Ca4NpN5 (#87) by r2SCAN meta-GGA -> formation energy relative to the convex hull 0.0 meV per atom, cohesion energy 4.99 eV/atom, calculated density 5.34 g/cm3, formation energy per atom including spin-orbit coupling -1.352 eV/atom
Hf8C3P2N3 (#164) by r2SCAN meta-GGA -> unscreened Drude plasma frequency ħω_p 3.09 eV, lowest unscreened intraband plasma energy over electric-field directions 1.16 eV, lowest plasmon energy 21.27 eV, localized surface plasmon resonance quality factor −ε_1/ε_2 at 633 nm 0.43, solar absorptivity of the opaque material 41 %, visible transmittance T_vis at a film thickness of 10 nm 32 %
La2ThRe2N6 (#139) by r2SCAN meta-GGA -> minimum Re–N interatomic distance 1.97 angstrom, minimum La–N interatomic distance 2.35 angstrom, minimum Th–N interatomic distance 2.58 angstrom
HgInF6 (#2) by HSE06 hybrid DFT -> magnitude of the largest Hg magnetic moment within atomic spheres 0.38 μB, magnitude of the largest F magnetic moment within atomic spheres 0.15 μB
Hf3ZrN (#221) by r2SCAN meta-GGA -> E_f -0.76 eV/atom
La2Hf2O5Se2 (#139) by HSE06 hybrid DFT -> computed VBM–CBM gap 2.77 eV
RbNiIrCl6 (#149) by r²SCAN+U+rVV10 -> spontaneous magnetization 0.097 T
CaLa2Mg3 (#123) by r2SCAN meta-GGA -> real part ε_1 of the complex permittivity for 633 nm light -7.2, absorptive part ε_2 of the complex permittivity for 633 nm light 17
pyrochlore gadolinium hafnate by HSE06 hybrid DFT -> computed VBM–CBM gap 5.00 eV
Sb2Po2S (R-3m) by HSE06 hybrid DFT -> computed fundamental gap including spin–orbit effects 0.06 eV
PtSn5Se4 (#139) by r²SCAN+rVV10 -> CIE 1976 lightness 83, a* 0.00, colour coordinate b* 3, C*_ab 3
La2Pt6P3 (#141) by r2SCAN meta-GGA -> minimum Pt–P interatomic distance 2.36 angstrom, minimum La–P interatomic distance 3.10 angstrom
Ba2Pd3PtSn4 (P-4m2) by r2SCAN meta-GGA -> EFG V_zz (Ba) -1.05 ×10²¹ V/m², barium electric field gradient (EFG) asymmetry parameter 0.40, magnitude of the Ba quadrupole coupling constant 6.01 MHz, Ba NQR frequency ν_NQR (highest line) 3.08 MHz
NbFeSi (#62) by r2SCAN meta-GGA -> elastic modulus c44 128 GPa, elastic modulus c55 99.5 GPa, elastic modulus c66 161 GPa
LiBiP2O7 (#4) by r2SCAN meta-GGA -> 2p orbital population per O atom (occupied states) 5.0, DOS-weighted average of E − E_VBM over occupied O 2p states -2.97 eV
YInGaSn (#47) by r2SCAN meta-GGA (remark: metallic, and in good metals electrons carry most of the heat) -> bulk modulus divided by modulus of rigidity 2.19, longitudinal sound velocity v_L 3.88 km/s, transverse acoustic velocity 2.07 km/s, mean acoustic wave velocity 2.31 km/s, T_D 241 K, κ_ph,min 0.55 W m⁻¹ K⁻¹